| formula | symmetry | system | theory | remark | result |
|---|---|---|---|---|---|
| gaseous Si(OMe)4 | - | name: tetramethoxysilane | PBE0-D3(BJ)//ωB97X-D3(BJ) | not checked against measurements | vertical IP 9.88 eV; adiabatic IP 9.30 eV |
| LuPtAl | Pnma, orthorhombic | r2SCAN structure, axes b < a < c | r2SCAN + spin-orbit coupling + Boltzmann transport with a constant mean free path | not checked against measurements | relative resistivity change in a transverse magnetic field (orbital effect, averaged over three axes, B times mean free path of 100 T nm) 1.8 %; relative resistivity change in a transverse magnetic field (orbital effect, averaged over three axes, B times mean free path of 1000 T nm) 45 %; longitudinal orbital magnetoresistance Δρ/ρ at Bℓ = 100 T nm, averaged over three axes 0.40 %; longitudinal orbital magnetoresistance Δρ/ρ at Bℓ = 1000 T nm, averaged over three axes 7.4 % |